Simulation summary

CoCl₂(10-14) surface, reaction Co(dmae)2* → Co vacancy + Co(dmae)2(g) (dmae = 2-dimethylaminoethoxide) at a top Co atom (originally bonded to 5 Cl), A = 1.49 nm² per surface cell / ωB97M-V//r²SCAN+rVV10 (remark: not checked against measurements) / E_des of the etch product: 4.21 eV
titanium in place of an zirconium atom in amorphous Zr₄₁Si₁₁N₄₈, averaged over sites / PBEsol on r²SCAN geometries (remark: not checked against measurements; a learned potential made the glass) / substitutional formation energy referenced to bulk Ti and bulk Zr: 0.20 eV